GGA-PBEsol gives Pb2SbVO6 in Amm2 (+1% uniaxial strain along [010]) a net moment of 0.1 μB/atom.

PET-OMat-S (machine-learned potential) gives Ni3Mn3Fe2 in Pmmm a shear modulus (Hill average) of 83.24 GPa and a Young's modulus (Hill average) of 197.2 GPa.